We ran hybrid DFT (HSE06) on monoclinic MnCrV₈ (C2/m) and found that its volume is 12.5 Å³ per atom.
When hexagonal GaNiV (P6₃/mmc) is calculated with PET-OMat-S (machine-learned potential), the volume is 12.8 Å³ per atom.
We ran PBEsol+SOC on trigonal Er₂CF₂ (P3̄m1) and found that its largest spin moment on one atom is 2.579 μB and its largest orbital moment on one atom, in size is 3.212 μB.
When LuAuPd4 (F-43m) is calculated with PET-OMat-S (machine-learned potential), the formation energy is -0.58 eV per atom.
When In3GaTe2Se2 (R3m) (-1.2% biaxial strain in the (0001) plane) is calculated with r2SCAN+D3(BJ), the energy relative to the unstrained cell is 2.206 meV/atom and the mean in-plane stress, positive in tension is -0.945 GPa.
We ran DFT (r2SCAN) on HfSn2NbS8 (C2/m) and found that its density is 4.531 g/cm³, its mean distance to the nearest neighbour is 2.518 Å, its lattice constant a is 12.73 Å, its lattice constant b is 7.393 Å, its lattice constant c is 7.185 Å and its β of the conventional cell is 123.9 °.
When monoclinic Ga₄P₃F₃ (Cm) is calculated with GLLB-SC, the calculated band gap is 3.24 eV.
We ran DFT (r2SCAN) on tetragonal Pd₄Sr₂As₃Sb (P4̄m2) and found that its density of states within about 0.2 eV of the Fermi level is 0.492 states/eV per atom.
When triclinic GaAgP₂SeS₅ (P1) is calculated with DFT (LDA), the calculated smallest direct gap is 1.175 eV.
We ran r2SCAN+D3(BJ) on C3H5NTe2 (P-1) (at 1 GPa) (remark: doubtful) and found that its hole mass (harmonic mean over directions) is 1.376 m_e.
When Mn16SnGe (C2/m) is calculated with PET-OMat-S (machine-learned potential), the volume is 11.5 Å³ per atom.
When AlB2-type zirconium diboride (-3% strain along [11̄00], no Poisson relaxation) is calculated with DFT (r2SCAN), the density of states within about 0.2 eV of the Fermi level is 0.095 states/eV per atom, the energy relative to the unstrained cell is 17.72 meV/atom and the uniaxial stress, positive in tension is -19.07 GPa.
When tetragonal IrFeNd₂O₆ (P4/mmm) is calculated with DFT-PBEsol, the volume is 11.7 Å³ per atom.
We ran rev-vdW-DF2 on monoclinic V₂W₂S₅Te₃ (Pm) ((100) in-plane biaxial strain of -0.75%) and found that its density of states within about 0.4 eV of the Fermi level is 0.577 states/eV per atom, its energy relative to the unstrained cell is 0.821 meV/atom and its mean in-plane stress, positive in tension is -0.753 GPa.
When ScHf2N3 (P-3m1) is calculated with PET-OMAD-S (machine-learned potential), the elastic constant C44 is 190.0 GPa, the Poisson's ratio (Hill average) is 0.210, the longitudinal speed of sound in a polycrystal is 6.486 km/s, the transverse speed of sound in a polycrystal is 3.930 km/s and the elastic Debye temperature is 576.6 K.
We ran HSEsol on orthorhombic Hg₂KPSe₄ (I222) and found that its calculated band gap is 0.89 eV.